{"compound": "Ti2Nb3Ni5", "space_group": "No. 123", "method": "PET-OMat-S (machine-learned potential)", "volume [Å³ per atom]": 14.1}
{"compound": "TaVS4", "space_group": "C2/m", "method": "r²SCAN+D3(BJ)", "net magnetic moment [μB per atom]": 0.32}
{"compound": "Cs2FeSe2", "space_group": "No. 72", "method": "r²SCAN+rVV10", "calculated band gap [eV]": 1.09}
{"compound": "CaCuTiH6", "space_group": "F-43m", "method": "PET-OMat-S (machine-learned potential)", "lowest optical phonon at the zone centre (negative if imaginary) [cm⁻¹]": -280.9}
{"compound": "IrNiCu3Al5", "space_group": "P4mm", "method": "BEEF-vdW", "density of states within about 0.2 eV of the Fermi level [states/eV per atom]": 0.323}
{"compound": "Ta2NbSiC4", "space_group": "P3m1", "method": "PET-OMat-S (machine-learned potential)", "formation energy [eV per atom]": 0.05}
{"compound": "Mo4TaN4", "space_group": "No. 87", "method": "HSE06 hybrid DFT", "calculated band gap [eV]": 0.00}
{"compound": "Zr3TaSi2", "space_group": "P-3m1", "method": "HSE06 hybrid DFT", "density of states within about 0.2 eV of the Fermi level [states/eV per atom]": 0.353}
{"compound": "Ba3LaAg4", "space_group": "No. 123", "method": "HSE12s", "density of states within about 0.2 eV of the Fermi level [states/eV per atom]": 0.784}
{"compound": "Cd4Sn2STe5", "space_group": "P3m1", "method": "DFT (PBEsol)", "density [g/cm³]": 6.984, "mean distance to the nearest neighbour [Å]": 2.957, "lattice constant a [Å]": 4.246, "lattice constant c [Å]": 20.67, "mean distance from the Cd site to its 6 nearest neighbours [Å]": 2.977}
{"compound": "GaAlAsSb", "space_group": "No. 10", "method": "PET-OMAD-S (machine-learned potential)", "shear modulus (Hill average) [GPa]": 26.22, "Young's modulus (Hill average) [GPa]": 67.23, "Poisson's ratio (Hill average)": 0.282, "Vickers hardness (empirical estimate) [GPa]": 3.959, "longitudinal speed of sound in a polycrystal [km/s]": 4.323, "transverse speed of sound in a polycrystal [km/s]": 2.382}
{"compound": "C4H10S", "space_group": "No. 1", "method": "HSE06+D3(BJ)", "calculated band gap [eV]": 5.31}
{"compound": "MgIn2Se2Te2", "space_group": "No. 5", "system": "-3.6% equibiaxial strain in (001)", "method": "rSCAN", "calculated smallest direct gap [eV]": 1.350}
{"compound": "Ti4Ru", "space_group": "R-3m", "method": "RPA@r²SCAN", "formation energy [eV per atom]": -0.31}
{"compound": "Ca2ScCu4Ge3", "space_group": "P-4m2", "method": "r2SCAN meta-GGA", "formation energy [eV per atom]": -0.42}
{"compound": "NiPt3O8", "space_group": "No. 164", "system": "+2.25% equibiaxial strain in (0001)", "method": "LDA+U", "hole mass (harmonic mean over directions) [m_e]": 2.484, "energy relative to the unstrained cell [meV/atom]": 14.87, "mean in-plane stress, positive in tension [GPa]": 10.04}
{"compound": "Ag2Tl", "space_group": "No. 63", "method": "r²SCAN+SOC", "volume [Å³ per atom]": 20.3}
{"compound": "V5RhIn2", "space_group": "No. 115", "system": "strained +4.5% in shear between [100] and [001]", "method": "r2SCAN meta-GGA", "mean distance to the nearest neighbour [Å]": 2.513, "shortest distance from Rh to its first shell of neighbours [Å]": 2.491, "longest distance from Rh to its first shell of neighbours [Å]": 3.104}
{"compound": "Y5CoHg4", "space_group": "No. 123", "system": "at a pressure of 0.5 GPa", "method": "DFT (PBEsol)", "volume [Å³ per atom]": 23.1}
{"compound": "Au3Ge", "space_group": "Pmmn", "method": "DFT (PBEsol)", "bulk modulus [GPa]": 138}
{"compound": "WSeS", "space_group": "No. 12", "system": "C2/m ordered phase, 65% dissimilar pairs", "method": "rev-vdW-DF2", "volume [Å³ per atom]": 19.4}
{"compound": "Co2Ag2CuIr", "space_group": "No. 12", "method": "DFT-LDA", "net magnetic moment [μB per atom]": 0.67}
{"compound": "Pd4Cu3Ag2", "space_group": "No. 71", "method": "r2SCAN meta-GGA", "volume [Å³ per atom]": 14.4}
{"compound": "CuRhF6", "space_group": "No. 147", "method": "r2SCAN meta-GGA", "remark": "doubtful: the run may have ended in a false, metastable or unconverged electronic or spin state", "formation energy [eV per atom]": -1.72}
{"compound": "GeSe2", "space_group": "No. 122", "method": "DFT-LDA", "remark": "doubtful: it relaxed to a cell whose proportions differ from the given one's by over 8%", "hole mass (harmonic mean over directions) [m_e]": 0.336}
{"compound": "Co3AgCu4In4", "space_group": "No. 156", "method": "DFT (PBEsol)", "net magnetic moment [μB per atom]": 0.17}
{"compound": "CaMg5Se6", "space_group": "No. 12", "system": "+1.6% equibiaxial strain in (100)", "method": "HSE06 hybrid DFT", "lattice constant a [Å]": 6.743, "lattice constant b [Å]": 11.96, "lattice constant c [Å]": 6.894, "density [g/cm³]": 4.038, "mean distance to the nearest neighbour [Å]": 2.720, "shortest distance from Se to its first shell of neighbours [Å]": 2.675}
{"compound": "LuScCu2O2Se2", "space_group": "No. 99", "system": "uniaxial [110] strain of -3%", "method": "r2SCAN meta-GGA", "onset of strong absorption (10 per μm) [eV]": 2.375, "reflectance at 589 nm [%]": 28.94, "refractive index at 589 nm": 3.321, "extinction coefficient at 589 nm": 0.154, "refractive index at 193 nm": 2.575, "extinction coefficient at 193 nm": 2.122}
{"compound": "NaC9H7O7", "space_group": "No. 2", "system": "uniaxial [001] strain of -1%", "method": "DD-r²SCANH", "calculated smallest direct gap [eV]": 6.309}
{"compound": "PbNiC2O6", "space_group": "No. 166", "method": "r2SCAN meta-GGA", "density [g/cm³]": 5.585, "mean distance to the nearest neighbour [Å]": 1.519, "lattice constant a [Å]": 4.947, "lattice constant c [Å]": 16.24, "mean distance from the Ni site to its 6 nearest neighbours [Å]": 2.030}
{"compound": "V4Fe5Al", "space_group": "No. 123", "method": "DFT (PBEsol)", "density of states within about 0.2 eV of the Fermi level [states/eV per atom]": 1.029, "spin polarisation near the Fermi level [%]": 60.07, "largest spin moment on one atom [μB]": 0.943}
{"compound": "Lu2Ge2O5", "space_group": "P-3m1", "method": "SCAN0", "calculated smallest direct gap [eV]": 2.381, "median energy of the optical transitions [eV]": 7.089}